DFT results

Calculations on TiPd9Te2 in P4/mmm with r2SCAN meta-GGA yield a tellurium 5p occupation number per atom of 3.9 and a Te 5p-band center vs. E_F (occupied states) of -4.95 eV.
Calculations on Rb2BiNpTe4 in P2/m with r2SCAN+rVV10 yield a rubidium 4p occupation number per atom of 6.0, a VBM-referenced center of mass of the occupied Rb 4p partial DOS of -11.65 eV, a bismuth 6s occupation number per atom of 2.0, a VBM-referenced center of mass of the occupied Bi 6s partial DOS of -10.99 eV, a bismuth 6p occupation number per atom of 2.5 and a neptunium 6d occupation number per atom of 1.9.
With r2SCAN+rVV10, we obtain for C14H28N2O4 in P-1 a nitrogen 2p occupation number per atom of 3.9 and a VBM-referenced center of mass of the occupied N 2p partial DOS of -6.58 eV.
With r2SCAN meta-GGA, we obtain for Li4MgPt2In in P-4m2 a platinum 5d occupation number per atom of 9.4, a Pt 5d-band center vs. E_F (occupied states) of -3.05 eV, an indium 5s occupation number per atom of 1.3, an In 5s-band center vs. E_F (occupied states) of -5.95 eV, an indium 5p occupation number per atom of 2.6 and an In 5p-band center vs. E_F (occupied states) of -2.83 eV.